1. gas-phase reaction PH2(OEt) → PH2(OH) + C2H4: CCSD(T)//PBE0-D3(BJ) (remark: not checked against measurements) single-step enthalpy barrier at 298 K 265.6 kJ mol⁻¹
2. the gas-phase reaction MoCpEt(CO)3 → MoCpH(CO)3 + C2H4: r²SCAN-D4//PBE0-D3(BJ) (remark: not checked against measurements) single-step enthalpy barrier at 298 K 188.8 kJ mol⁻¹
3. gas-phase reaction PH2(OEt) → PH + EtOH: ωB97M(2)//PBE0-D3(BJ) (remark: not checked against measurements; the products need a change of spin) single-step enthalpy barrier at 298 K 266.8 kJ mol⁻¹
4. gas-phase reaction Zn(C2H5)(hfac) → ZnH(hfac) + C2H4, hfac: hexafluoroacetylacetonate: ωB97M(2)//PBE0-D3(BJ) (remark: the same calculation in ωB97M-V missed its lab check on main-group barriers) single-step activation enthalpy at 298 K 196.8 kJ mol⁻¹
5. gas-phase reaction Hf(NHiPr)(NMe2)3 → Hf(NH2)(NMe2)3 + propene: r²SCAN-D4//PBE0-D3(BJ) (remark: not checked against measurements) single-step enthalpy barrier at 298 K 274.8 kJ mol⁻¹
6. gas-phase conversion of MoO2F2 to MoO2(SiCl3)F via silylation by SiHCl3 with release of HF: ωB97M-V//ωB97X-D3(BJ) (remark: not checked against measurements) enthalpy barrier at 298 K with respect to the free reactants on the singlet potential energy surface 187.2 kJ mol⁻¹
7. gas-phase reaction AlMe2(NEtMe) → AlHMe2 + MeN=CHMe: CCSD(T)//PBE0-D3(BJ) (remark: not checked against measurements; the saddle lies below the separated products) single-step enthalpy barrier at 298 K 149.2 kJ mol⁻¹
8. gas-phase reaction P(OiPr)3 → PH(OiPr)2 + Me2CO: ωB97M-V//PBE0-D3(BJ) (remark: not checked against measurements) single-step enthalpy barrier at 298 K 254.4 kJ mol⁻¹, activation Gibbs energy ΔG‡ at 298 K and 1 bar for a single step 257 kJ mol⁻¹, activation Gibbs energy ΔG‡ at 500 K and 1 bar for a single step 258 kJ mol⁻¹, activation Gibbs energy ΔG‡ at 700 K and 1 bar for a single step 258 kJ mol⁻¹
9. the gas-phase protolysis Ir(EtCp)(cod) + HI → Ir(cod)I + EtCpH, EtCpH: 1-ethylcyclopentadiene, cod: 1,5-cyclooctadiene: ωB97M-V//ωB97X-D3(BJ) (remark: this method missed its lab check on activation energies; the saddle lies below the separated products) enthalpy barrier at 298 K with respect to the free reactants on the singlet potential energy surface 66.7 kJ mol⁻¹
10. gas-phase reaction Co(iPr-amd)2 → CoH(iPr-amd) + CH3CH(CH3)NC(CH3)NC(CH3)CH3, iPr-amd: N,N'-diisopropylacetamidinate: rev-vdW-DF2//PBE0-D3(BJ) (remark: the same calculation in ωB97M-V missed its lab check on main-group barriers; the saddle lies below the separated products) single-step activation enthalpy at 298 K 136.2 kJ mol⁻¹
11. gas-phase reaction Si2H6 → SiH3SiH + H2: r²SCAN-D4//PBE0-D3(BJ) (remark: the same calculation in ωB97M-V missed its lab check on main-group barriers; the saddle lies below the separated products) single-step activation enthalpy at 298 K 198.3 kJ mol⁻¹
12. protolysis reaction TiF4(g) + CH3CH(CH3)OH(g) → Ti(CH3CH(CH3)O)F3(g) + HF(g): PBE0-D3(BJ)//ωB97X-D3(BJ) (remark: the same calculation in ωB97M-V missed its lab check on activation energies; the saddle lies below the separated products) enthalpy barrier at 298 K with respect to the free reactants on the singlet potential energy surface 10.0 kJ mol⁻¹
13. the gas-phase addition MoO2I2 + H2 → MoH(O)(OH)I2: r²SCAN-D4//ωB97X-D3(BJ) (remark: not checked against measurements) enthalpy barrier at 298 K with respect to the free reactants on the singlet potential energy surface 168.1 kJ mol⁻¹
14. gas-phase oxidative addition RhCp + CH3OH → RhH(CH3O)Cp: CCSD(T)//ωB97X-D3(BJ) (remark: the same calculation in ωB97M-V missed its lab check on activation energies; its basis overbinds saddles with such heavy atoms, so the barrier is probably too low) enthalpy barrier at 298 K with respect to the free reactants on the singlet potential energy surface -25.5 kJ mol⁻¹
15. gas-phase abstraction Ru(PhEt)(chd) + H → Ru(cyclo[C(CHCH3)CHCHCHCHCH])(chd) + H2, PhEt: ethylbenzene, chd: 1,3-cyclohexadiene: PW6B95-D3(BJ)//ωB97X-D3(BJ) (remark: the same calculation in ωB97M-V missed its lab check on activation energies) enthalpy barrier at 298 K with respect to the free reactants on the doublet potential energy surface 13.8 kJ mol⁻¹
16. gas-phase reaction VO(OiPr)3 → VO(OH)(OiPr)2 + propene: r²SCAN-D4//PBE0-D3(BJ) (remark: not checked against measurements) single-step enthalpy barrier at 298 K 217.3 kJ mol⁻¹
17. ligand-exchange pathway from Rh(CH2CHCH2)3 + SiCl4 to Rh(CH2CHCH2)2Cl + SiCl3CH2CHCH2 in the gas phase: PBE0-D3(BJ)//ωB97X-D3(BJ) (remark: not checked against measurements; part of the path wasn't followed, so the barrier may be higher) enthalpy barrier at 298 K with respect to the free reactants on the singlet potential energy surface 98.3 kJ mol⁻¹
18. the gas-phase reaction CoCp(CO) + Si(CH3)(OSiH3)3 → Co(Si(OSiH3)3)(CH3)Cp(CO), second reactant: a molecular model of a methyl; surface modeled: a low-k organosilicate: PW6B95-D3(BJ)//ωB97X-D3(BJ) (remark: not checked against measurements; another of the model's groups binds in the highest saddle, which may lie too low) enthalpy barrier at 298 K with respect to the free reactants on the singlet potential energy surface 55.3 kJ mol⁻¹
19. the gas-phase reaction SeH(OH) → Se + H2O: r²SCAN-D4//PBE0-D3(BJ) (remark: not checked against measurements; the products need a change of spin) single-step enthalpy barrier at 298 K 167.2 kJ mol⁻¹
20. gas-phase reaction SiMe(OMe)3 + HF → SiMeF(OMe)2 + MeOH: ωB97M(2)//PBE0-D3(BJ) (remark: not checked against measurements; the barrier from the reactants' complex may be much higher) Δ‡H (one step, 298 K, from separated reactants) 53.5 kJ mol⁻¹
21. gas-phase reaction Ir(hfac)(C2H4)2 + H2 → IrH(C2H4)2 + Hhfac, hfac: hexafluoroacetylacetonato: ωB97M-V//PBE0-D3(BJ) (remark: not checked against measurements; the saddle lies below the separated products; oxidative addition wasn't searched) Δ‡H (one step, 298 K, from separated reactants) 109.5 kJ mol⁻¹, apparent Gibbs free energy barrier of the single step at 298 K and 1 bar, relative to infinitely separated reactants 140 kJ mol⁻¹, apparent Gibbs free energy barrier of the single step at 500 K and 1 bar, relative to infinitely separated reactants 162 kJ mol⁻¹, apparent Gibbs free energy barrier of the single step at 700 K and 1 bar, relative to infinitely separated reactants 185 kJ mol⁻¹
22. gas-phase reaction ZnH(nPr) → ZnH2 + propene: r²SCAN-D4//PBE0-D3(BJ) (remark: not checked against measurements) single-step enthalpy barrier at 298 K 156.2 kJ mol⁻¹
23. the gas-phase abstraction Ru(C6H6)(chd) + Cl → Ru(cyclo[CH2CHCHCHCHCH])(C6H6) + HCl, chd: 1,3-cyclohexadiene: PBE0-D3(BJ)//ωB97X-D3(BJ) (remark: the same calculation in ωB97M-V missed its lab check on activation energies; the saddle lies below the separated products) enthalpy barrier at 298 K with respect to the free reactants on the doublet potential energy surface -100.0 kJ mol⁻¹
24. gas-phase reaction BH2(NEtMe) → BH3 + MeN=CHMe: ωB97M(2)//PBE0-D3(BJ) (remark: not checked against measurements; the saddle lies below the separated products) single-step enthalpy barrier at 298 K 210.6 kJ mol⁻¹